Calculated properties

Pb2TeCl2 (R-3m) | r²SCAN+rVV10 | harmonic average of the effective mass of holes over crystal directions: 0.988 m0
orthorhombic lithium magnesium bromide (Li2MgBr4) (Cmmm, No. 65) | MACE-MPA-0 (machine-learned potential) | volume: 25 A^3/atom
rhombohedral BePb4SSe4 (R3m, No. 160) | r2SCAN (remark: without LO-TO splitting) | highest-frequency Γ mode without LO–TO splitting: 385 1/cm
monoclinic cesium sodium indium iodide (Cs2NaInI4) (P2/m, No. 10) | mBEEF | electron band mass: 0.69 m0
Mg2ScNi3 (P4/mmm) | MACE-MPA-0 (machine-learned potential) | bulk modulus B_0: 89 GPa
tetragonal Zn-Rh compound ZnRh3 (I4/mmm, No. 139) | HSE06 | volume: 13 A^3/atom
monoclinic sodium ozonide (NaO3) (P21, No. 4), +0.5% axial strain in the [001] direction | r²SCAN+rVV10 | calculated electronic band gap: 0.0 eV
tetragonal W-Mo-Ni compound W2MoNi (P4/mmm, No. 123) | WC | volume: 14 A^3/atom
NaBiTe2 (R3m) | PBEsol | bulk modulus B_0: 30 GPa
AgBO2 (C2/m) | r2SCAN | volume: 12 A^3/atom
monoclinic Ti-Al compound Ti2Al5 (C2/m, No. 12) | r2SCAN | volume: 16 A^3/atom
orthorhombic Y4SbS3 (Cmmm, No. 65) | PBEsol | resistivity ρ at 300 K: 40 μΩ-cm
trigonal mercury cadmium selenide (HgCdSe2) (P3m1, No. 156), fixed HgZnSe2 cell | r2SCAN | average distance from each atom to its closest neighbor: 2.562 Å | mean Cd-site bond distance (CN = 4): 2.558 Å
tetragonal gold indium oxide (Au2InO4) (I41/a, No. 88) | BEEF-vdW | near-Fermi-level density of states (DOS, window half-width ≈ 0.4 eV): 0.483 states/eV per atom
cubic Hf-Bi compound Hf3Bi (Pm-3n, No. 223) | PBEsol | near-Fermi-level density of states (DOS, window half-width ≈ 0.2 eV): 1.236 states/eV per atom | stiffness matrix element C11: 221.9 GPa | stiffness matrix element C12: 57.36 GPa | stiffness matrix element C44: -11.70 GPa
orthorhombic sodium palladium selenide (Na2Pd3Se4) (Fmmm, No. 69) | r2SCAN (remark: doubtful: the gap is so narrow that the bands may be inverted) | harmonic average of the effective mass of holes over crystal directions: 1.659 m0